Computed values

Compound	Case	Theory	Remark	Distance from the emptied site to the nearest Sc (after relaxation) [Å]	Distance from the emptied site to the nearest N (after relaxation) [Å]	Distance from the emptied site to the nearest Al (after relaxation) [Å]
w-Al0.67Sc0.33N(0001) capacitor (Pt(111) electrodes, shorted, V = 0)	8 cation planes thick, ordered alloy with zigzag chains of the rarer cation, fcc Pt strained to fit the film, abrupt single-domain model, polarized from bottom to top, with one N vacancy in the layer of cation plane 5 from the bottom, one per 55 Å², neutral cell	r2SCAN+rVV10	not checked against measurements	2.10	2.93	1.90